Calculated properties

Calculations on MoCo2Ni in I4/mmm, tetragonal with MACE-MPA-0 (machine-learned potential) yield a bulk modulus B_0 of 264 GPa.
Calculations on Mg2Zn5S5Se2 in Cm, monoclinic with GGA-PBEsol yield a direction-averaged hole mass m_h (harmonic mean) of 0.421 mₑ and a median energy of optical transitions of 5.925 eV.
Calculations on Ta2Ti2BiSb in I4mm with PET-MAD-S 1.6 (machine-learned potential) yield a lowest optical phonon frequency at Γ (imaginary shown as negative) of 64.84 1/cm.
Calculations on Mo6Co7 mu phase (ε_[0001] = +0.8%, uniaxial) with r²SCAN yield a density of states within about 0.4 eV of the Fermi energy of 1.091 states/eV per atom, a spin polarization P close to the Fermi level of -21.82 %, a largest atomic spin magnetic moment of 1.835 μB, a strain energy of 0.718 meV atom⁻¹ and a σ_uniaxial (tensile > 0) of 2.388 GPa.